{"formula": "GaAlP2", "sg": "P3m1", "xc": "revPBE", "volume per atom [A^3/atom]": 21.2}